Calculations on In<sub>3</sub>AlSb<sub>3</sub>As [Pm] with PET-OMAD-S (machine-learned potential) yield a ΔH<sub>f</sub> of -0.10 eV atom⁻¹. With PBEsol, we obtain for V<sub>2</sub>RhPd<sub>2</sub> [I4/mmm] a ΔH<sub>f</sub> of -0.33 eV atom⁻¹. Calculations on Zr2TiRe8Al [P3m1] with r2SCAN yield a ΔH<sub>f</sub> of -0.29 eV atom⁻¹. Calculations on Sr<sub>2</sub>Na<sub>4</sub>SeS<sub>3</sub> [Cm] with r2SCAN yield a ΔH<sub>f</sub> of -1.73 eV atom⁻¹.